First-principles data

Formula, Space group, Method, Remark, Result
Fe2RhAu, P4/mmm, HSE12, doubtful: it relaxed to a cell whose proportions differ from the given one's by over 8%, density of states within about 0.4 eV of the Fermi level 0.257 states/eV per atom; spin polarisation near the Fermi level -34.87 %; largest spin moment on one atom 3.501 μB
Ga3NPAs, Cm, DFT (LDA), -, density of states within about 0.4 eV of the Fermi level 0.035 states/eV per atom